First-principles data

AgInSeS (space group No. 9), sulfur monovacancy, at the allowed chemical potentials that minimize its formation energy | r²SCAN+rVV10 with HSE06 band edges | formation energy at the VBM for charge state +2 1.11 eV | formation energy at the VBM for charge state 0 1.46 eV | formation energy at the VBM for charge state -1 2.81 eV | formation energy at the VBM for charge state -2 4.52 eV
HfZr₂Si₂ (110) (space group No. 127), half a layer of Si termination above Zr | r2SCAN | workfunction 4.00 eV